First-principles data

Sc3InN4 in C2/m, C2/m order with 42% unlike pairs by AM05 (remark: doubtful: it includes the strain energy of another functional's geometry) -> configurational energy relative to the ordered C2/m structure containing 46% unlike pairs 4.375 meV/atom